Simulation summary

With r2SCAN+rVV10, we obtain for polar orthorhombic (Pca21) HfO2 with Sn on 6.25% of the cation sites and uncompensated vacancies on 1.56% of the O sites (stress-free, one quasi-random Hf30Sn2O63 cell, uniform polarization reversal through the tetragonal structure) (remark: this method missed its lab check; the tetragonal structure is distorted; real films switch at far lower fields) an ideal coercive field from the steepest point of the switching energy profile, forward of 16.3 MV/cm and an intrinsic switching field from the maximum slope of the energy path, backward of 12.1 MV/cm.

Calculations on wurtzite Al₀.₆₇Sc₀.₃₃N with Mg on 6.25% of the cation sites and compensating vacancies on 2.08% of the N sites (zero stress, single Al₂₉Sc₁₆Mg₃N₄₇ SQS, homogeneous polarization switching via the nonpolar h-BN-like phase) with r²SCAN (remark: the same calculation in r2SCAN+rVV10 missed its lab check; real films switch at far lower fields) yield an ideal coercive field from the steepest point of the switching energy profile, forward of 12.2 MV/cm and an intrinsic switching field from the maximum slope of the energy path, backward of 11.3 MV/cm.

With GGA-PBEsol, we obtain for the polar Pca2₁ phase of ZrO₂ with 6.25 cat.% Mn and compensating vacancies on 3.12% of O sites (zero stress, single Zr₃₀Mn₂O₆₂ SQS, homogeneous polarization switching via Pbcm, O ions crossing the cation planes) (remark: the same calculation in r2SCAN+rVV10 missed its lab check; real films switch at far lower fields) an ideal coercive field from the steepest point of the switching energy profile, forward of 14.1 MV/cm and an intrinsic switching field from the maximum slope of the energy path, backward of 14.1 MV/cm.

Calculations on the polar Pca2₁ phase of ZrO₂ with 6.25 cat.% Gd and compensating vacancies on 1.56% of O sites (biaxially strained (-1%) (001) film, single Zr₃₀Gd₂O₆₃ SQS, coherent polarization reversal, O-crossing path through Pbcm (cation planes traversed)) with GGA-PBEsol (remark: the same calculation in r2SCAN+rVV10 missed its lab check; real films switch at far lower fields) yield an ideal coercive field from the steepest point of the switching energy profile, forward of 17.0 MV/cm and an intrinsic switching field from the maximum slope of the energy path, backward of 16.0 MV/cm.

Calculations on the polar Pca2₁ phase of Hf₀.₅Zr₀.₅O₂ with 3.12 cat.% Mg and compensating vacancies on 1.56% of O sites ((001) epitaxial film, biaxial strain of -3%, alloy modelled by one Zr₁₆Hf₁₅MgO₆₃ SQS, spatially uniform switching where the spacer layers turn polar and the polar layers turn into spacers) with GGA-PBEsol (remark: the same calculation in r2SCAN+rVV10 missed its lab check; real films switch at far lower fields) yield an ideal coercive field from the steepest point of the switching energy profile, forward of 11.3 MV/cm and an intrinsic switching field from the maximum slope of the energy path, backward of 10.4 MV/cm.

With r²SCAN, we obtain for polar orthorhombic (Pca21) ZrO₂ with Ca on 3.12% of the cation sites and Ta on 6.25% of the cation sites (σ = 0, Zr₂₉Ta₂CaO₆₄ SQS (one configuration), homogeneous P reversal through P4_2/nmc) (remark: the same calculation in r2SCAN+rVV10 missed its lab check; real films switch at far lower fields) an ideal coercive field from the steepest point of the switching energy profile, forward of 10.6 MV/cm and an intrinsic switching field from the maximum slope of the energy path, backward of 9.9 MV/cm.

Calculations on wurtzite GaN containing 16.7 at.% yttrium relative to total cations (uniform switching path through layered-hexagonal, (0001) film, ε_biax = 0%, one quasirandom Ga₄₀Y₈N₄₈ cell) with r²SCAN (remark: the same calculation in r2SCAN+rVV10 missed its lab check; real films switch at far lower fields) yield an ideal coercive field from the steepest point of the switching energy profile, forward of 36.4 MV/cm and an intrinsic switching field from the maximum slope of the energy path, backward of 36.5 MV/cm.

Calculations on Hf₀.₅Zr₀.₅O₂:Sn (Pca2₁, Sn on 18.8% of cation sites) (zero stress, single Hf₁₃Zr₁₃Sn₆O₆₄ SQS, homogeneous polarization switching via Pbcm, O ions crossing the cation planes) with DFT-LDA (remark: the same calculation in r2SCAN+rVV10 missed its lab check; real films switch at far lower fields) yield an ideal coercive field from the steepest point of the switching energy profile, forward of 15.4 MV/cm and an intrinsic switching field from the maximum slope of the energy path, backward of 15.6 MV/cm.

With r2SCAN+rVV10, we obtain for the polar Pca2₁ phase of ZrO₂ with 3.12 cat.% Ba and compensating vacancies on 1.56% of O sites ((001) epitaxial film, biaxial strain of -3%, alloy modelled by one Zr₃₁BaO₆₃ SQS, spatially uniform switching where the spacer layers turn polar and the polar layers turn into spacers) (remark: this method missed its lab check; real films switch at far lower fields) an ideal coercive field from the steepest point of the switching energy profile, forward of 12.0 MV/cm and an intrinsic switching field from the maximum slope of the energy path, backward of 8.5 MV/cm.

With GGA-PBEsol, we obtain for w-GaN:(Be,O) with Be substituting 8.33% of cations and O substituting 8.33% of anions (zero stress, single Ga₄₄Be₄N₄₄O₄ SQS, homogeneous polarization switching via the nonpolar h-BN-like phase) (remark: the same calculation in r2SCAN+rVV10 missed its lab check; real films switch at far lower fields) an ideal coercive field from the steepest point of the switching energy profile, forward of 34.3 MV/cm and an intrinsic switching field from the maximum slope of the energy path, backward of 34.6 MV/cm.

Calculations on the polar Pca2₁ phase of ZrO₂ with 6.25 cat.% Y and compensating vacancies on 1.56% of O sites ((001) epitaxial film, biaxial strain of -3%, alloy modelled by one Zr₃₀Y₂O₆₃ SQS, spatially uniform switching where the spacer layers turn polar and the polar layers turn into spacers) with r²SCAN (remark: the same calculation in r2SCAN+rVV10 missed its lab check; real films switch at far lower fields) yield an ideal coercive field from the steepest point of the switching energy profile, forward of 8.6 MV/cm and an intrinsic switching field from the maximum slope of the energy path, backward of 6.4 MV/cm.

With r²SCAN, we obtain for the polar Pca2₁ phase of ZrO₂ with 3.12 cat.% Mg and compensating vacancies on 1.56% of O sites (biaxially strained (-3%) (001) film, single Zr₃₁MgO₆₃ SQS, coherent polarization reversal, O-crossing path through Pbcm (cation planes traversed)) (remark: the same calculation in r2SCAN+rVV10 missed its lab check; real films switch at far lower fields) an ideal coercive field from the steepest point of the switching energy profile, forward of 15.3 MV/cm and an intrinsic switching field from the maximum slope of the energy path, backward of 16.1 MV/cm.

Calculations on charge-compensated Gd/Si co-doped polar orthorhombic Hf₀.₅Zr₀.₅O₂ (Pca2_1) with Gd on 6.25% and Si on 3.12% of cation sites and vacancies on 1.56% of O sites (zero stress, single Zr₁₅Hf₁₄Gd₂SiO₆₃ SQS, homogeneous polarization switching via Pbcm, O ions crossing the cation planes) with GGA-PBEsol (remark: the same calculation in r2SCAN+rVV10 missed its lab check; real films switch at far lower fields) yield an ideal coercive field from the steepest point of the switching energy profile, forward of 19.3 MV/cm and an intrinsic switching field from the maximum slope of the energy path, backward of 19.9 MV/cm.

Calculations on Y-doped polar orthorhombic (Pca2_1) ZrO₂ with Y on 6.25% of cation sites, compensating vacancies on 1.56% and uncompensated vacancies on 1.56% of the O sites (σ = 0, Zr₃₀Y₂O₆₂ SQS (one configuration), homogeneous P reversal through P4_2/nmc) with GGA-PBEsol (remark: the same calculation in r2SCAN+rVV10 missed its lab check; real films switch at far lower fields) yield an ideal coercive field from the steepest point of the switching energy profile, forward of 7.2 MV/cm and an intrinsic switching field from the maximum slope of the energy path, backward of 5.8 MV/cm.

Calculations on the polar Pca2₁ phase of Hf₀.₅Zr₀.₅O₂ with 3.12 cat.% Cd and compensating vacancies on 1.56% of O sites (stress-free boundary conditions, one quasirandom Zr₁₆Hf₁₅CdO₆₃ simulation cell, whole-cell polarization switching that swaps polar and spacer layers) with GGA-PBEsol (remark: the same calculation in r2SCAN+rVV10 missed its lab check; another path to the same state is lower; real films switch at far lower fields) yield an ideal coercive field from the steepest point of the switching energy profile, forward of 17.1 MV/cm and an intrinsic switching field from the maximum slope of the energy path, backward of 14.4 MV/cm.

Calculations on polar orthorhombic (Pca21) HfO2 with Ti on 6.25% of the cation sites ((111) film at -3% biaxial strain, one quasi-random Hf30Ti2O64 cell, uniform polarization reversal with oxygen crossing the cation planes, through Pbcm) with r²SCAN (remark: the same calculation in r2SCAN+rVV10 missed its lab check; real films switch at far lower fields) yield an ideal coercive field from the steepest point of the switching energy profile, forward of 17.2 MV/cm and an intrinsic switching field from the maximum slope of the energy path, backward of 16.0 MV/cm.

Calculations on wurtzite AlN containing 4.17 at.% boron relative to total cations (uniform switching path through layered-hexagonal, (0001) film, ε_biax = 0%, one quasirandom Al₄₆B₂N₄₈ cell) with DFT-LDA (remark: the same calculation in r2SCAN+rVV10 missed its lab check; real films switch at far lower fields) yield an ideal coercive field from the steepest point of the switching energy profile, forward of 36.5 MV/cm and an intrinsic switching field from the maximum slope of the energy path, backward of 36.5 MV/cm.

With DFT-LDA, we obtain for Hf₀.₅Zr₀.₅O₂:Sn (Pca2₁, Sn on 12.5% of cation sites) (σ = 0, Hf₁₄Zr₁₄Sn₄O₆₄ SQS (one configuration), homogeneous P reversal through P4_2/nmc) (remark: the same calculation in r2SCAN+rVV10 missed its lab check; the tetragonal structure is no minimum here, so the path may pass by others; real films switch at far lower fields) an ideal coercive field from the steepest point of the switching energy profile, forward of 12.5 MV/cm and an intrinsic switching field from the maximum slope of the energy path, backward of 12.0 MV/cm.

With DFT-LDA, we obtain for polar orthorhombic (Pca21) HfO2 with Ca on 3.12% of the cation sites and compensating vacancies on 1.56% of the O sites ((001) film at 0% biaxial strain, one quasi-random Hf31CaO63 cell, uniform polarization reversal through the tetragonal structure) (remark: the same calculation in r2SCAN+rVV10 missed its lab check; real films switch at far lower fields) an ideal coercive field from the steepest point of the switching energy profile, forward of 14.0 MV/cm and an intrinsic switching field from the maximum slope of the energy path, backward of 11.9 MV/cm.

With r2SCAN+rVV10, we obtain for polar orthorhombic (Pca21) HfO2 with Sn on 6.25% of the cation sites (stress-free, one quasi-random Hf30Sn2O64 cell, uniform polarization reversal with oxygen crossing the cation planes, through Pbcm) (remark: this method missed its lab check; real films switch at far lower fields) an ideal coercive field from the steepest point of the switching energy profile, forward of 17.1 MV/cm and an intrinsic switching field from the maximum slope of the energy path, backward of 17.1 MV/cm.

With r²SCAN, we obtain for Pca2₁ HfO₂ with 3.12% Nb on cation sites and 1.56% N on anion sites (stress-free boundary conditions, one quasirandom Hf₃₁NbO₆₃N simulation cell, whole-cell polarization switching that swaps polar and spacer layers) (remark: the same calculation in r2SCAN+rVV10 missed its lab check; another path to the same state is lower; real films switch at far lower fields) an ideal coercive field from the steepest point of the switching energy profile, forward of 18.7 MV/cm and an intrinsic switching field from the maximum slope of the energy path, backward of 17.9 MV/cm.

Calculations on charge-compensated La/Al co-doped polar orthorhombic ZrO₂ (Pca2_1) with La on 3.12% and Al on 3.12% of cation sites and vacancies on 1.56% of O sites (zero stress, single Zr₃₀LaAlO₆₃ SQS, homogeneous polarization switching via Pbcm, O ions crossing the cation planes) with r²SCAN (remark: the same calculation in r2SCAN+rVV10 missed its lab check; real films switch at far lower fields) yield an ideal coercive field from the steepest point of the switching energy profile, forward of 16.4 MV/cm and an intrinsic switching field from the maximum slope of the energy path, backward of 13.3 MV/cm.

Calculations on wurtzite AlN doped with In (16.7% of all cation sites), with the dopants restricted to alternating c-planes (unstressed, Al₄₀In₈N₄₈ simulation cell, collective (uniform) polarization switching through a layered hexagonal intermediate structure) with GGA-PBEsol (remark: the same calculation in r2SCAN+rVV10 missed its lab check; real films switch at far lower fields) yield an ideal coercive field from the steepest point of the switching energy profile, forward of 34.0 MV/cm and an intrinsic switching field from the maximum slope of the energy path, backward of 34.1 MV/cm.

Calculations on ZrO₂:Ti (Pca2₁, Ti on 6.25% of cation sites) ((111)-oriented film at -1% epitaxial strain, biaxial, one Zr₃₀Ti₂O₆₄ special quasirandom structure, uniform switching through the t-phase) with GGA-PBEsol (remark: the same calculation in r2SCAN+rVV10 missed its lab check; real films switch at far lower fields) yield an ideal coercive field from the steepest point of the switching energy profile, forward of 9.5 MV/cm and an intrinsic switching field from the maximum slope of the energy path, backward of 9.3 MV/cm.

With DFT-LDA, we obtain for wurtzite AlN containing 8.33 at.% lutetium relative to total cations (uniform switching path through layered-hexagonal, (0001) film, ε_biax = 0%, one quasirandom Al₄₄Lu₄N₄₈ cell) (remark: the same calculation in r2SCAN+rVV10 missed its lab check; real films switch at far lower fields) an ideal coercive field from the steepest point of the switching energy profile, forward of 33.9 MV/cm and an intrinsic switching field from the maximum slope of the energy path, backward of 34.0 MV/cm.

Calculations on polar orthorhombic (Pca21) Hf0.5Zr0.5O2 with Gd on 6.25% of the cation sites and compensating vacancies on 1.56% of the O sites ((001) film at -3% biaxial strain, one quasi-random Hf15Zr15Gd2O63 cell, uniform polarization reversal through the tetragonal structure) with GGA-PBEsol (remark: the same calculation in r2SCAN+rVV10 missed its lab check; real films switch at far lower fields) yield an ideal coercive field from the steepest point of the switching energy profile, forward of 10.1 MV/cm and an intrinsic switching field from the maximum slope of the energy path, backward of 6.8 MV/cm.

With GGA-PBEsol, we obtain for polar orthorhombic (Pca21) HfO2 with V on 6.25% of the cation sites and N on 3.12% of the anion sites (stress-free, one quasi-random Hf30V2O62N2 cell, uniform polarization reversal with oxygen crossing the cation planes, through Pbcm) (remark: the same calculation in r2SCAN+rVV10 missed its lab check; real films switch at far lower fields) an ideal coercive field from the steepest point of the switching energy profile, forward of 17.4 MV/cm and an intrinsic switching field from the maximum slope of the energy path, backward of 17.3 MV/cm.

With r2SCAN+rVV10, we obtain for the polar Pca2₁ phase of ZrO₂ with 12.5 cat.% Sb and compensating vacancies on 3.12% of O sites (σ = 0, Zr₂₈Sb₄O₆₂ SQS (one configuration), homogeneous P reversal through P4_2/nmc) (remark: this method missed its lab check; probably an upper bound; real films switch at far lower fields) an ideal coercive field from the steepest point of the switching energy profile, forward of 10.7 MV/cm and an intrinsic switching field from the maximum slope of the energy path, backward of 4.0 MV/cm.

With DFT-LDA, we obtain for the polar Pca2₁ phase of HfO₂ with 6.25 cat.% Sr and compensating vacancies on 3.12% of O sites (stress-free boundary conditions, one quasirandom Hf₃₀Sr₂O₆₂ simulation cell, whole-cell polarization switching that swaps polar and spacer layers) (remark: the same calculation in r2SCAN+rVV10 missed its lab check; real films switch at far lower fields) an ideal coercive field from the steepest point of the switching energy profile, forward of 8.1 MV/cm and an intrinsic switching field from the maximum slope of the energy path, backward of 3.8 MV/cm.

Calculations on polar orthorhombic (Pca21) HfO2 with Ti on 12.5% of the cation sites (stress-free, one quasi-random Hf28Ti4O64 cell, uniform polarization reversal with oxygen crossing the cation planes, through Pbcm) with DFT-LDA (remark: the same calculation in r2SCAN+rVV10 missed its lab check; real films switch at far lower fields) yield an ideal coercive field from the steepest point of the switching energy profile, forward of 16.7 MV/cm and an intrinsic switching field from the maximum slope of the energy path, backward of 16.6 MV/cm.

With GGA-PBEsol, we obtain for wurtzite-structure AlN with 6.25% cation-site occupancy by zirconium and 2.08% charge-compensating metal-site vacancies (zero stress, single Al₄₄Zr₃N₄₈ SQS, homogeneous polarization switching via the nonpolar h-BN-like phase) (remark: the same calculation in r2SCAN+rVV10 missed its lab check; real films switch at far lower fields) an ideal coercive field from the steepest point of the switching energy profile, forward of 19.9 MV/cm and an intrinsic switching field from the maximum slope of the energy path, backward of 20.0 MV/cm.

Calculations on polar orthorhombic (Pca21) ZrO₂ with Y on 12.5% of the cation sites and Nb on 12.5% of the cation sites (zero stress, single Zr₂₄Y₄Nb₄O₆₄ SQS, homogeneous polarization switching via Pbcm, O ions crossing the cation planes) with DFT-LDA (remark: the same calculation in r2SCAN+rVV10 missed its lab check; real films switch at far lower fields) yield an ideal coercive field from the steepest point of the switching energy profile, forward of 14.5 MV/cm and an intrinsic switching field from the maximum slope of the energy path, backward of 15.4 MV/cm.